DFT results

Within DFT (r2SCAN), HfPtGa (P-62m) is found to have an average Bader charge of Hf of 1.83 e, an average Bader charge of Pt of -1.98 e and an average Bader charge of Ga of 0.15 e. C14H15N5S (P-1) was studied in hybrid DFT (HSE06), where its calculated minimum direct band gap equals 2.30 eV and its calculated band gap with SOC equals 2.20 eV. TlBaPuCl6 (P-31c) was studied in r2SCAN+rVV10, where its convex hull distance ΔE_hull equals 111 meV per atom, its atomization energy per atom equals 4.10 eV atom⁻¹, its D_calc equals 4.29 g/cm^3 and its formation energy E_f calculated with spin–orbit coupling (SOC) equals -2.272 eV atom⁻¹. quadruple perovskite DyCu3Fe4O12 (Im-3) was studied in r2SCAN+U (remark: 4f levels left out), where its convex hull distance ΔE_hull equals 46 meV per atom, its D_calc equals 6.39 g/cm^3 and its total magnetic moment μ_tot excluding 4f electrons equals 0.00 μB per formula unit. HfTiAg (P4/nmm) was studied in DFT (r2SCAN) (remark: metallic, and in good metals electrons carry most of the heat), where its bulk/shear modulus ratio equals 2.24, its compressional wave velocity equals 4.38 km/s, its transverse elastic wave velocity v_t equals 2.32 km/s, its v_m equals 2.59 km/s, its θ_Debye equals 291 K and its minimum lattice contribution to the thermal conductivity equals 0.71 W/(m·K). Within r2SCAN+rVV10, Y3ScTe4 (Cmmm) is found to have a spectral position of the reflectivity minimum of 490 nm and a minimum reflectance of the dip of 9 %. Within r2SCAN+rVV10, C15H8Cl2Fe2O7 (P-1) is found to have a convex hull distance ΔE_hull of 381 meV per atom, an atomization energy per atom of 5.23 eV atom⁻¹ and a D_calc of 1.96 g/cm^3. Within DFT (r2SCAN), LiMnAlH6 (P2_1/c) is found to have a calculated minimum direct band gap of 0.91 eV. Ti5S8 (Pm) was studied in r2SCAN+rVV10, where its avg. Bader vol. (Ti) equals 9.1 Å³ and its avg. Bader vol. (S) equals 23.7 Å³. Within DFT (r2SCAN), W2Rh3Pt3 (Pm) is found to have a single-crystal elastic constant C46 of 1.3 GPa. technetium(IV) bromide (Pbca) was studied in r2SCAN+rVV10, where its avg. Bader vol. (Tc) equals 14.0 Å³ and its avg. Bader vol. (Br) equals 32.4 Å³. Within DFT (r2SCAN), Ta3V8Pt (R3m) is found to have an imaginary part of the dielectric constant due to interband transitions at 0.5 eV of 69, an imaginary part of the dielectric constant due to interband transitions at 0.75 eV of 55, an imaginary part of the dielectric constant due to interband transitions at 1 eV of 48, an imaginary part of the dielectric constant due to interband transitions at 1.25 eV of 52, an imaginary part of the dielectric constant due to interband transitions at 1.5 eV of 42 and an imaginary part of the dielectric constant due to interband transitions at 2 eV of 33. Within DFT (r2SCAN), Zr4C3Sb (P6_3/mmc) is found to have a reflectivity for light of wavelength 450 nm of 42 %, a reflectivity for light of wavelength 550 nm of 46 %, a reflectivity for light of wavelength 633 nm of 54 % and a reflectivity for light of wavelength 650 nm of 55 %. Within DFT (r2SCAN), CaRu2Si2 (Fddd) is found to have an unscreened intraband plasma energy of 1.70 eV, a lowest of the three principal unscreened plasma energies of 1.15 eV, an energy of the lowest plasmon mode of 18.20 eV, an α_s (opaque sample) of 53 %, a visible transmittance T_vis at a film thickness of 10 nm of 34 % and a width of the hyperbolic frequency range of 0.29 eV. Y12Co5Bi (Immm) was studied in DFT (r2SCAN), where its enthalpy of formation equals -0.21 eV atom⁻¹. Within hybrid DFT (HSE06), VSiO3 (C2/c) is found to have a calculated minimum direct band gap of 3.47 eV. Pd4Cu5Ag (P4/mmm) was studied in DFT (r2SCAN), where its volume-normalized absorption cross section of a small nanosphere in water (400–700 nm) equals 20 μm²/μm³ and its volume-normalized absorption cross section of a small nanosphere in water (700–1350 nm) equals 4.6 μm²/μm³. Within DFT (r2SCAN), Ca2RhRuO6 (P2_1/c) is found to have an average Bader charge of Ca of 1.60 e, an average Bader charge of Rh of 1.45 e, an average Bader charge of Ru of 2.02 e and an average Bader charge of O of -1.11 e. Within r2SCAN+rVV10, Tl3TaS4 (I-43m) is found to have a bulk/shear modulus ratio of 4.00, a compressional wave velocity of 2.32 km/s, a transverse elastic wave velocity v_t of 1.01 km/s, a v_m of 1.14 km/s, a θ_Debye of 111 K and a minimum lattice contribution to the thermal conductivity of 0.26 W/(m·K). Within DFT (r2SCAN), LaAl3H12 (R-3m) is found to have an electron eff. mass (ab plane) of 1.6 m₀ and a c-axis electron effective mass of 3.7 m₀. Rb2RhCl2F4 (I4/mmm) was studied in hybrid DFT (HSE06), where its calculated minimum direct band gap equals 1.98 eV. Y8Si3PTe4 (R-3m) was studied in r2SCAN+rVV10, where its reflectivity for light of wavelength 450 nm equals 33 %, its reflectivity for light of wavelength 550 nm equals 35 %, its reflectivity for light of wavelength 633 nm equals 38 % and its reflectivity for light of wavelength 650 nm equals 39 %. Within hybrid DFT (HSE06), RbAs (P2_12_12_1) is found to have a calculated minimum direct band gap of 1.29 eV and a calculated band gap with SOC of 1.28 eV. Within DFT (r2SCAN), ScNiB3 (Cmcm) is found to have a volume-normalized absorption cross section of a small nanosphere in water (400–700 nm) of 15 μm²/μm³ and a volume-normalized absorption cross section of a small nanosphere in water (700–1350 nm) of 4.3 μm²/μm³.